DFT-PBEsol gives Sc$_2$Ag$_2$SnS$_6$ (space group C2/m, #12) (remark: without LO-TO splitting) a highest zone-center phonon of 309 cm⁻¹.

PET-MAD-S 1.6 (machine-learned potential) gives Ba4SbI5 (space group C2/m) (remark: doubtful; without LO-TO splitting) a highest zone-center phonon of 117 cm⁻¹.

PET-OMat-S (machine-learned potential) predicts that TiPt2Al (space group P4/mmm) (remark: without LO-TO splitting) has a highest zone-center phonon of 326 cm⁻¹.

MEAM (force field) gives TiV$_3$ (space group P4/nmm, #129) (remark: without LO-TO splitting) a highest zone-center phonon of 365 cm⁻¹.

DFT-PBEsol gives Ca$_2$Al$_3$ (space group Fdd2, #43) (remark: without LO-TO splitting) a highest zone-center phonon of 354 cm⁻¹.

PET-OMat-S (machine-learned potential) gives Ta$_8$Co (space group I4/mmm, #139) (remark: without LO-TO splitting) a highest zone-center phonon of 167 cm⁻¹.

MEAM (force field) predicts that Pd$_7$Al$_3$ (space group C2/m, #12) (remark: without LO-TO splitting) has a highest zone-center phonon of 354 cm⁻¹.

DFT-PBEsol predicts that LaNi2Ga (space group P63/mmc) (remark: without LO-TO splitting) has a highest zone-center phonon of 250 cm⁻¹.

MACE-MPA-0 (machine-learned potential) predicts that Co$_2$Ni$_7$ (space group P$\bar{3}$1m, #162) (remark: without LO-TO splitting) has a highest zone-center phonon of 254 cm⁻¹.

PET-MAD-S 1.6 (machine-learned potential) predicts that La4AsTe3 (space group R-3m) (remark: without LO-TO splitting) has a highest zone-center phonon of 151 cm⁻¹.

PET-OMat-S (machine-learned potential) gives Fe$_2$Pd$_5$ (space group C2/c, #15) (remark: without LO-TO splitting) a highest zone-center phonon of 217 cm⁻¹.

DFT-PBEsol gives BaIrP (space group Cmce, #64) (remark: without LO-TO splitting) a highest zone-center phonon of 537 cm⁻¹.

SevenNet-l3i5 (machine-learned potential) predicts that BaCoAuP (space group P4/nmm, #129) (remark: without LO-TO splitting) has a highest zone-center phonon of 333 cm⁻¹.

DFT-PBEsol gives BaMgAg (space group I4/mmm, #139) (remark: without LO-TO splitting) a highest zone-center phonon of 216 cm⁻¹.

MACE-MPA-0 (machine-learned potential) gives K$_2$TlBr$_3$ (space group Immm, #71) (remark: without LO-TO splitting) a highest zone-center phonon of 105 cm⁻¹.

DFT-PBEsol gives Co6Ga5Al (space group Cmmm) (remark: without LO-TO splitting) a highest zone-center phonon of 340 cm⁻¹.